Computed values

Compound	Space group	System	Functional	Remark	Result
β-Si₃N₄(101̄0) with 4.5 NH₂/nm² and 4.5 NH/nm²	-	band of the free N-H stretch of hydrogen-bonded NH2 bonded to Hf and Si (one mode per cell) at the reacting site after the step N-H* + HfCl4 → N-HfCl3* + HCl, simulation cell of 1.3 nm²	PBEsol	the product may have lower forms	avg. bond length (stretching bonds) 1.028 Å
(101) surface of α-cristobalite SiO₂ with 4.9 Q³ silanols/nm²	-	band of the antisymmetric deformation of CH3 bonded to C (mixed with the scissor of CH2 bonded to C and N; 13 modes per cell) at the reacting site after the step O-H* + Hf(NEt2)4 → O-Hf(NEt2)3* + HNEt2, simulation cell of 1.6 nm²	r2SCAN+rVV10	such values missed their lab check in r2SCAN+rVV10; the product may have lower forms	harmonic frequency ω of the band's lowest-frequency mode 1468 1/cm; harmonic wavenumber of the highest mode in the band 1507 1/cm
gas-phase conversion of GeCl(OCH₃)₃ to Ge(OCH₃)₄ via protonolysis by CH₃OH with release of HCl	-	-	r2SCAN-D4//ωB97X-D3(BJ)	the same calculation in ωB97M-V missed its lab check on activation energies	enthalpy of activation at 298 K (singlet pathway, from separated reactants) 38.7 kJ mol⁻¹
parallel bilayer of Bi2Te3 sliding from AbCaB CaBcA to AbCaB AbCaB stacking	-	stacking sequence read from the bottom up, capital letters denote anions	rev-vdW-DF2	not checked against measurements	fixed lattice constant (a = a_monolayer) 4.378 Å
Si(111) with one F on each top Si atom	-	etch step (*Si)3SiF + NF3(g) → (*Si)2SiF2 + *Si(NF2) (NF3 breaking the Si-Si back bond), cell area 1.15 nm²	HSE06-D3(BJ)//r2SCAN+rVV10	not checked against measurements; a ligand bridges two atoms, which the equation doesn't show; other bonds change too	ΔE from the separated reactants to the product -0.37 eV
AlH₂(CH₃) on Al/Ru-terminated RuAl(110)	-	-	detailed balance with unit sticking on RPBE//rev-vdW-DF2	the same calculation in rev-vdW-DF2 missed its lab check on binding energies; a bond is so stretched that an adsorbate may be little more than its pieces	log10 of the thermal desorption rate constant k_des in s⁻¹ at 200 °C -18.8; log10 of the thermal desorption rate constant k_des in s⁻¹ at 300 °C -12.7; log10 of the thermal desorption rate constant k_des in s⁻¹ at 400 °C -8.5
In-Ga-O in the amorphous phase (In:Ga at. ratio 3:1)	-	In atom (bonded to 6 O; 3.51 Å from the defect) at an O vacancy (charge +2; the missing O was bonded to 3 In and 1 Ga; nearest metals In at 2.1 Å, Ga at 2.4 Å, In at 2.5 Å, In at 2.7 Å and Ga at 3.3 Å)	r2SCAN	such values missed their lab check, which had only other elements; a learned potential made the glass	indium-115 quadrupolar coupling C_Q -231 MHz; quadrupolar asymmetry 0.27
BCl₃/fluorinated MgO(111), 13.1 nm⁻² bridging F	-	non-dissociative adsorption, θ = 1.09 nm⁻²	HSE06-D3//r2SCAN+rVV10	not checked against measurements	Ead (negative values indicate attraction to the surface) -0.46 eV
binding of neutral C₂H₅NO₂ to [Pt(OH)₄(H₂O)₂] in water yielding [Pt(C₂H₄NO₂)(OH)₃(H₂O)] and 2 H₂O	-	ligand, in any protonation state: glycinate	PBE0-D3(BJ)/SMD//B3LYP-D4 with no outer waters	not checked against measurements, and ωB97M-V/SMD's mean absolute error on binding constants is 9.3 log units	log Keq at 25 °C 17.5
bulk LaCl₃ crystal	P63/m	etch reaction LaCl3(s) + 3 NH3(g) → La(NH2)3(g) + 3 HCl(g)	r2SCAN+rVV10	-	net reaction energy per atom removed 8.12 eV
wurtzite gallium(III) nitride	-	fluorine-iron pair (F_N–Fe_Ga), charge +1, spin 2, about Cs symmetry, nucleus: Ga with 4 N at 1.94 to 1.96 Å, 2.88 Å from the atom with the most spin, mean of 2 alike	r2SCAN on HSE06 geometries	the isotropic part lacks core polarization; in a test radical the isotropic part was over 25% off the all-electron value	A_iso(⁶⁹Ga) 9.68 MHz; ⁶⁹Ga anisotropic hyperfine parameter b (A∥ = a + 2b) 0.89 MHz
a-In–Ga–Zn–O with cation ratio In:Ga:Zn = 1:4:1	-	O atom (bonded to 3 Ga; to 1 In and 3 Ga without the defect; 3.97 Å from the defect) at an O vacancy holding one H (charge -1; as H on metal; the missing O was bonded to 1 In, 1 Ga and 1 Zn; nearest metals Ga at 1.5 Å, In at 1.8 Å, Zn at 2.3 Å, In at 3.4 Å and Ga at 3.6 Å)	HSE06 on r2SCAN geometries	such values missed their lab check; a learned potential made the glass; metals trap two of the electrons, and in HSE06 such forms are almost never as stable as charge +1	¹⁷O quadrupolar coupling constant C_Q 4.46 MHz
Janus monolayer Pb₂SeTe of SnS type with Pb–Se in the top sublayer and Pb–Te in the bottom sublayer	-	optimized after seeding polar displacements	PBEsol	not checked against measurements	lattice period along the armchair axis 4.462 Å; lattice constant along the zigzag direction 4.449 Å; geometric thickness (between the outermost planes of atomic centers) 3.12 Å; off-center displacement of the metal ions along the armchair axis 0.073 Å; in-plane P_2D 60 pC/m; electrostatic potential offset of the upper vacuum from the lower vacuum 0.100 V
pristine Ru(0001) slab	-	band of the up-and-down vibration of H bonded to three Ru (one mode per cell) at the reacting site after the step Pt(MeCp)Me3 → C9H15Pt* + H* (Pt(MeCp)Me3 dissociates at a C-H bond of the ring's methyl), simulation cell of 1.0 nm²	r2SCAN+rVV10	such values missed their lab check in r2SCAN+rVV10; the product may have lower forms	harmonic frequency 1106 1/cm; harmonic vibrational frequency upon H-to-D isotopic substitution 782 1/cm
Pt(001) top electrode / P4mm BaTiO₃(001) / SrO-terminated SrRuO₃(001) bottom electrode stack under short-circuit conditions	-	film 17 cation planes thick, TiO₂-terminated, cubic perovskite SrRuO₃ and fcc Pt both strained to fit the film, abrupt interfaces and a single domain, polarized downward, reached by spontaneous polarization reversal from up	r2SCAN+rVV10	not checked against measurements	out-of-plane strain ε33 at the film's midplane (reference: bulk at the same in-plane lattice) -0.3 %; average out-of-plane polar cation–anion displacement in the bulk 0.14 Å
the sublimation Na3(C7H18NSi)3(s) → Na3(C7H18NSi)3(g) (C7H18NSi has SMILES CC(C)(C)[N-][Si](C)(C)C)	-	molecular crystal, space group P-1, 2 formula units per primitive cell, an ordered model of a disordered crystal	r2SCAN-D4//rev-vdW-DF2	the same calculation in rev-vdW-DF2 missed its lab check on differences between like compounds	static sublimation energy without vibrational contributions 153.5 kJ mol⁻¹; ΔH_subl at 298 K (est., static energy less 2RT) 148.6 kJ mol⁻¹; D4 vdW part of the vibrationless sublimation energy 96.1 kJ mol⁻¹
the reaction Ti(CH3)Cl3* → Ti(CH2)Cl3* + H* on Al-terminated γ-TiAl(110) precovered with 8.8 CH3 per nm²	-	1.37 nm² cell	harmonic transition-state theory on RPBE//rev-vdW-DF2	the layer has a lower arrangement that the search missed; the surface itself rearranges; the search may have missed a lower arrangement of the layer; may include a further rebuilding of the surface; the layer is metastable; any barrier to entering the layer is left out; only an estimate, as no saddle converged; may be too fast, as any rise to the separated fragments isn't counted	log10 of the reactive sticking coefficient at 300 °C, neglecting site blocking by the layer -33.4
the reaction HfCpCl3* + Si* → HfCpCl2* + SiCl* on Si-terminated HfSi(210) (axes b < c < a)	-	-	r2SCAN+rVV10//rev-vdW-DF2	the same calculation in rev-vdW-DF2 missed its lab check; no saddle, and the path may rise further	activation energy along the proposed path, from separately adsorbed reactants 0.96 eV
decomposition of surface-bound CH₃CH₂I to surface-bound CH₂CH₂I and H on Mo(110) with 10.7 coadsorbed F atoms per nm²	-	A = 1.12 nm²	harmonic transition-state theory on rev-vdW-DF2	this method missed its lab check on clean surfaces' barriers; the layer rearranges into a higher form than its reference, and a lower one may exist; an adsorbed state may be short-lived; the layer has a lower arrangement that the search missed; the barrier may be too high, as the path starts above the reactants' lowest state	common logarithm of the rate constant of the back reaction in s⁻¹ per site, at 300 °C and unit coverages 4.5
isolated Bi atom on bare Ge(100) with tilted surface dimers in p(2×2) order	-	before reaction with the surface	rev-vdW-DF2	the same calculation in r2SCAN+rVV10 missed its lab check; may include a change of the surface itself	energy gain on adsorption of an isolated atom, E(slab) + E(free atom) − E(adatom/slab) 2.47 eV
a-In–Ga–Zn–O with cation ratio In:Ga:Zn = 1:1:2	-	O atom (neighbours Zn at 1.96 Å (which has 4 O), Zn at 1.99 Å (3 O), Zn at 2.05 Å (4 O), In at 2.08 Å (6 O); 2.52 Å from the defect) at an O vacancy with one H 2.1 Å away (charge -1; as H on metal; the missing O was bonded to 2 Ga and 1 Zn; the metals nearest to the vacant site are Ga at 1.4 Å, Ga at 1.4 Å, Zn at 2.1 Å, In at 3.1 Å and Zn at 3.1 Å)	r2SCAN	not checked against measurements; a learned potential made the glass; metals trap two of the electrons, and in HSE06 such forms are almost never as stable as charge +1; without the cell's charged background, about 0.2 eV higher per unit of positive charge; with the core hole its sign may differ	O 1s XPS binding energy shift (initial-state approximation) referenced to the mean of all O sites in the defect-free film -0.82 eV; O 1s binding energy shift without final-state effects, relative to the same atom in the absence of the defect -0.91 eV
substitutional Ga on the Si site near the interface of SiO₂ on the polar faces of Al₀.₂₅Ga₀.₇₅N	-	1.2 Å into the amorphous SiO2 from interface 2, the N face, (000-1), of Al0.25Ga0.75N against SiO2, at a site bonded to 1 N + 3 O, Fermi level at the VBM of Al0.25Ga0.75N, against α-Ga and Si	HISS	one site in one model; includes a wider rearrangement of the stack; a hybrid's energy for a metal is a doubtful reference; not checked against measurements	formation energy, charge state +1 1.61 eV
monoclinic ZrO2	P21/c	Ir on Zr's site, charge -3	r2SCAN	such values missed their lab check	initial-state ΔEB(O 1s), defective minus perfect crystal, for a single atom 2.0 Å from the defect centre (lower signed value of 2 site types there) -0.37 eV; initial-state chemical shift of the oxygen 1s binding energy, referenced to the perfect lattice, for the atom with the higher value of 2 distinct kinds lying 2.0 Å from the centre of the defect -0.07 eV; initial-state ΔEB(O 1s), defective minus perfect crystal, for a single atom 2.2 Å from the defect centre (lower signed value of 2 site types there) -0.42 eV; initial-state chemical shift of the oxygen 1s binding energy, referenced to the perfect lattice, for the atom with the higher value of 2 distinct kinds lying 2.2 Å from the centre of the defect -0.02 eV; initial-state O 1s core-level binding energy shift relative to the pristine crystal for an atom 2.6 Å from the defect center -1.10 eV; initial-state O 1s core-level binding energy shift relative to the pristine crystal for an atom 2.7 Å from the defect center -1.03 eV
polar orthorhombic (Pca21) HfO2 with La on 12.5% of the cation sites and compensating vacancies on 3.12% of the O sites, with the dopants filling adjacent cation planes in turn, normal to the polar phase's a axis	-	stress-free, Hf28La4O62 cell	r2SCAN+rVV10	-	V/N_cation 34.51 Å3; average polar distortion amplitude per anion, measured from the fluorite positions 0.195 Å
SiO2 on 4H-SiC(1-100)	-	C atom (bonded to 1 C at 1.50 Å and 3 Si at 1.92 to 1.98 Å; bonded to the added C; 1.4 Å into the 4H-SiC from the interface) at C on Si's site (charge +1; spin moment 1 μB; 2.3 Å into the 4H-SiC from the interface) in a stack	HSE06 ΔSCF	atoms' shifts narrowly missed their lab check; one small model of the interface; the mean of any spin-split line	ΔEB(C 1s) relative to the same atom in the defect-free system 1.55 eV
A-lanthanum(III) oxide	-	yttrium-oxygen pair (Y_La–Oᵢ), charge -1, spin 1/2, about Cs symmetry, nucleus: La with 7 O at 2.28 to 2.77 Å, 4.65 Å from the atom with the most spin	PBEsol on HSE06 geometries	this charge is never the stable one	Voronoi spin population of the atom 0.003 electrons
Ga-Zn-O in the amorphous phase (Ga:Zn at. ratio 1:5)	-	O atom (bonded to 1 Ga and 3 Zn; 3.08 Å from the defect) at an O vacancy holding one H (charge +1; as H on metal; the missing O was bonded to 4 Zn; nearest metals Zn at 1.9 Å, Zn at 2.0 Å, Zn at 2.0 Å, Zn at 2.4 Å and Zn at 3.1 Å)	r2SCAN	not checked against measurements; a learned potential made the glass; without the cell's charged background, about 0.2 eV higher per unit of positive charge; with the core hole its sign may differ	O 1s XPS binding energy shift (initial-state approximation) referenced to the mean of all O sites in the defect-free film 0.22 eV; O 1s binding energy shift without final-state effects, relative to the same atom in the absence of the defect -0.01 eV
free-standing α-Al₂O₃(0001) thin film (corundum, R3̄c, 7 cation layers)	-	indexed on a 4.8 × 4.8 × 13.0 Å cell, 2×2 cell, bare, doped with 2 N for O and 1 O vacancy per 78 Å² cell, dopants in the second cation layer	r2SCAN+rVV10	not checked against measurements; includes a move of the O vacancy to the surface	dissolution energy of N from NH₃ with formation of H₂O 3.844 eV per N; dopant-induced shift in the vacuum-level step ΔE_vac (dopant side minus far side) 0.90 eV
InP (110) surface, otherwise clean	-	reaction C2H5* + H* → C2H6(g) (recombinative desorption) at two top atoms that face each other across a trough (In-C2H5 and P-H), surface supercell of 1.47 nm²	RPBE//r2SCAN+rVV10	not checked against measurements	ΔE to the non-interacting products (reaction energy) -0.96 eV; reaction energy ΔE before by-product desorption, products adsorbed -0.79 eV; energy needed to release the adsorbed product into the gas phase -0.17 eV
gaseous Cr(OAc)3	-	name: tris(acetato)chromium	binary-encounter-Bethe (BEB) theory on G0W0 levels//ωB97X-D3(BJ)	not checked against measurements	total electron-impact ionization cross section Q_ion(100 eV) 26.7 Å²; total electron-impact ionization cross section Q_ion(200 eV) 22.7 Å²; total electron-impact ionization cross section Q_ion(500 eV) 14.1 Å²; total electron-impact ionization cross section Q_ion(1000 eV) 8.75 Å²
m-hafnium dioxide	-	fluorine-lutetium pair (F_O–Lu_Hf), charge -1, spin 1/2, on the O site with 3 Hf at a mean 2.08 Å, about C1 symmetry, nucleus: Hf with 7 O at 2.04 to 2.24 Å, 3.53 Å from the atom with the most spin	HSE06	-	Voronoi spin population of the atom 0.010 electrons; d-projected spin magnetization within the atom's PAW sphere 0.010 electrons
gas-phase oxidative addition Ru(cymene) + HBr → RuH(cymene)Br	-	cymene: p-cymene	ωB97X-D3(BJ)	-	reacting Br-H bond distance in reactant 2 1.42 Å; MBO of the reacting Br–H bond in reactant 2 0.99; Hirshfeld charge on Br in the second reactant -0.10 e